Simulation summary

Q: What does r2SCAN meta-GGA give for CaSO$_4$ (Fmm2, no. 42)?
A: The crystallographic density D$_x$ is 2.98 g/cc, the E$_{compound}$ − E$_{competing}$ phases is 5 meV per atom and the E$_{coh}$ is 5.12 eV/atom.
Experimentally, CaSO4 (Cmcm) has a cohesive energy of 2887.8 kJ/mol (298 K, standard enthalpy of atomisation). Experimentally, CaSO4 (anhydrite, Cmcm) has a density of 3 g/cm³.

Q: What does r2SCAN meta-GGA give for WCoB2 (Pnma)?
A: The crystallographic density D$_x$ is 12.20 g/cc, the E$_{compound}$ − E$_{competing}$ phases is 73 meV per atom, the E$_{coh}$ is 6.56 eV/atom and the N(E$_F$) is 0.49 per eV per atom.

Q: What does r²SCAN+rVV10 give for FeNi$_2$Pt (P4/mmm, no. 123)?
A: The crystallographic density D$_x$ is 12.61 g/cc, the E$_{compound}$ − E$_{competing}$ phases is -20 meV per atom, the E$_{coh}$ is 5.45 eV/atom and the N(E$_F$) is 0.54 per eV per atom.

Q: What does r2SCAN meta-GGA give for Mn$_2$TeSe (R$\bar{3}$m, no. 166)?
A: The crystallographic density D$_x$ is 5.91 g/cc and the E$_{coh}$ is 3.50 eV/atom.

Q: What does r²SCAN+rVV10 give for CaCu3(OH)6Cl2 (C2)?
A: The crystallographic density D$_x$ is 3.35 g/cc, the E$_{compound}$ − E$_{competing}$ phases is 13 meV per atom and the E$_{coh}$ is 3.96 eV/atom.

Task: estimate the r2SCAN meta-GGA result for V2H (C2/m).
Answer: crystallographic density D$_x$ 6.00 g/cc, E$_{compound}$ − E$_{competing}$ phases 9 meV per atom, E$_{coh}$ 4.07 eV/atom and N(E$_F$) 0.71 per eV per atom

Q: What does r²SCAN+rVV10 give for NeSn2O2 (I4/mmm)?
A: The crystallographic density D$_x$ is 4.52 g/cc and the E$_{coh}$ is 3.61 eV/atom.

Task: estimate the r2SCAN meta-GGA result for Sr$_2$AuH$_3$ (P$\bar{3}$m1, no. 164).
Answer: crystallographic density D$_x$ 5.73 g/cc, E$_{compound}$ − E$_{competing}$ phases 110 meV per atom and E$_{coh}$ 2.92 eV/atom

Q: What does r2SCAN meta-GGA give for CaTa$_2$O$_6$ (Aea2, no. 41)?
A: The crystallographic density D$_x$ is 7.36 g/cc, the E$_{compound}$ − E$_{competing}$ phases is 31 meV per atom and the E$_{coh}$ is 7.15 eV/atom.

Task: estimate the DFT (PBE) result for BaAl2Te4 (Cccm).
Answer: crystallographic density D$_x$ 4.55 g/cc, E$_{compound}$ − E$_{competing}$ phases -64 meV per atom and E$_{coh}$ 3.54 eV/atom

Q: What does DFT (PBE) give for Ni$_3$Al$_6$Si (R$\bar{3}$m, no. 166)?
A: The crystallographic density D$_x$ is 4.21 g/cc, the E$_{compound}$ − E$_{competing}$ phases is 10 meV per atom, the E$_{coh}$ is 4.40 eV/atom and the N(E$_F$) is 0.23 per eV per atom.

Task: estimate the r²SCAN+rVV10 result for Rb$_2$CuCl$_4$ (Cmce, no. 64).
Answer: crystallographic density D$_x$ 3.24 g/cc, E$_{compound}$ − E$_{competing}$ phases -6 meV per atom and E$_{coh}$ 3.27 eV/atom

Task: estimate the r²SCAN+U+rVV10 result for Mn$_2$(BF$_4$)F$_3$ (C2, no. 5).
Answer: crystallographic density D$_x$ 3.39 g/cc and E$_{compound}$ − E$_{competing}$ phases 38 meV per atom

Q: What does r2SCAN meta-GGA give for Rh2NiSn (Fm-3m)?
A: The crystallographic density D$_x$ is 11.00 g/cc and the E$_{coh}$ is 4.97 eV/atom.

Q: What does r2SCAN meta-GGA give for MnFeCo$_4$Ge$_2$ (P4/mmm, no. 123)?
A: The crystallographic density D$_x$ is 8.86 g/cc, the E$_{compound}$ − E$_{competing}$ phases is -12 meV per atom, the E$_{coh}$ is 4.58 eV/atom and the N(E$_F$) is 0.18 per eV per atom.

Q: What does r²SCAN+rVV10 give for Co$_2$P (Pnma, no. 62)?
A: The crystallographic density D$_x$ is 7.82 g/cc, the E$_{compound}$ − E$_{competing}$ phases is 40 meV per atom, the E$_{coh}$ is 4.93 eV/atom and the N(E$_F$) is 0.26 per eV per atom.
Experiment gives it a density of 7.55 g/cm³ (X-ray).

Q: What does r²SCAN+rVV10 give for RbTe2O6 (Fd-3m)?
A: The crystallographic density D$_x$ is 5.20 g/cc, the E$_{coh}$ is 3.87 eV/atom and the N(E$_F$) is 0.04 per eV per atom.

Q: What does r2SCAN meta-GGA give for ThCrH8 (Amm2)?
A: The crystallographic density D$_x$ is 6.50 g/cc, the E$_{coh}$ is 3.03 eV/atom and the N(E$_F$) is 0.047 per eV per atom.

Q: What does r2SCAN meta-GGA give for RbPd2As2 (I4/mmm)?
A: The crystallographic density D$_x$ is 6.15 g/cc, the E$_{coh}$ is 3.42 eV/atom and the N(E$_F$) is 0.48 per eV per atom.

Task: estimate the r2SCAN meta-GGA result for TeO$_2$ (P2$_1$/c, no. 14).
Answer: crystallographic density D$_x$ 5.19 g/cc, E$_{compound}$ − E$_{competing}$ phases 39 meV per atom and E$_{coh}$ 3.67 eV/atom
In the lab, TeO2 (P41212) shows a cohesive energy of 3.57 eV per atom (heats of formation). In the lab, TeO2 (α (paratellurite), P41212) shows a density of 6 g/cm³ (single crystal).

Task: estimate the HSE06 hybrid DFT result for La2CeAs3 (P-3m1).
Answer: crystallographic density D$_x$ 6.09 g/cc

Q: What does r²SCAN+rVV10 give for Be2NiO4 (R-3m)?
A: The crystallographic density D$_x$ is 3.91 g/cc, the E$_{compound}$ − E$_{competing}$ phases is 96 meV per atom and the E$_{coh}$ is 5.48 eV/atom.

Q: What does r²SCAN+rVV10 give for K$_3$AgCu$_2$O$_6$ (P$\bar{1}$, no. 2)?
A: The crystallographic density D$_x$ is 4.36 g/cc and the E$_{coh}$ is 3.66 eV/atom.

Q: What does r²SCAN+U give for NiMnTcO$_4$ (Imma, no. 74)?
A: The crystallographic density D$_x$ is 5.75 g/cc and the E$_{compound}$ − E$_{competing}$ phases is -7 meV per atom.

Q: What does DFT (PBE) give for La$_2$EuRh$_2$Te$_2$ (R$\bar{3}$m, no. 166)?
A: The crystallographic density D$_x$ is 7.20 g/cc, the E$_{compound}$ − E$_{competing}$ phases is 13 meV per atom, the E$_{coh}$ is 5.03 eV/atom and the N(E$_F$) is 0.31 per eV per atom.

Q: What does r²SCAN+U give for Cs$_3$CrF$_5$ (P4/mmm, no. 123)?
A: The crystallographic density D$_x$ is 3.95 g/cc and the E$_{compound}$ − E$_{competing}$ phases is 153 meV per atom.

Q: What does r2SCAN meta-GGA give for LiSrAs (P$\bar{6}$m2, no. 187)?
A: The crystallographic density D$_x$ is 3.89 g/cc, the E$_{compound}$ − E$_{competing}$ phases is 90 meV per atom and the E$_{coh}$ is 3.20 eV/atom.

Task: estimate the r2SCAN meta-GGA result for Sr$_2$Rh (Fm$\bar{3}$m, no. 225).
Answer: crystallographic density D$_x$ 4.77 g/cc, E$_{compound}$ − E$_{competing}$ phases 94 meV per atom, E$_{coh}$ 3.12 eV/atom and N(E$_F$) 1.11 per eV per atom

Q: What does r²SCAN+rVV10 give for La2PdSe4 (P21/c)?
A: The crystallographic density D$_x$ is 6.60 g/cc, the E$_{compound}$ − E$_{competing}$ phases is 15 meV per atom and the E$_{coh}$ is 5.16 eV/atom.

Q: What does r2SCAN meta-GGA give for W$_2$FeB$_6$ (R$\bar{3}$m, no. 166)?
A: The crystallographic density D$_x$ is 9.92 g/cc, the E$_{compound}$ − E$_{competing}$ phases is 73 meV per atom, the E$_{coh}$ is 6.66 eV/atom and the N(E$_F$) is 0.28 per eV per atom.

Q: What does r2SCAN meta-GGA give for M-type LuTaO$_4$?
A: The crystallographic density D$_x$ is 9.82 g/cc and the E$_{coh}$ is 7.46 eV/atom.
In the lab, LuTaO4 (phase not stated) shows a density of 9.75 g/cm³.

Task: estimate the DFT (PBE) result for Ca$_2$Pt$_3$O$_8$ (R$\bar{3}$m, no. 166).
Answer: crystallographic density D$_x$ 7.06 g/cc, E$_{compound}$ − E$_{competing}$ phases 193 meV per atom and E$_{coh}$ 4.68 eV/atom